Simulation summary

At the DFT-PBEsol level, Al_{Zn} in Mg3 O5 Zn2 [C2/m] (sublattice concentration 1/6) shows a substitutional energy of -1.4 eV.
At the PBE+D3(BJ) level, neutral V_{S} (site 3 of 3) in S3 Se1 Zr2 [P3m1] (supercell of 54 atoms) shows a mean outward relaxation of the nearest neighbours around the defect of 0.281 angstrom and a largest host-atom relaxation distance of 0.283 angstrom.